DFT results

Q: What does HSE06 give for Cd3SeS2 in Cmc21, orthorhombic (remark: doubtful: it includes the strain energy of another functional's geometry)?
A: The alloy formation enthalpy from the P63mc parent compounds CdS and CdSe is 2.313 meV/atom.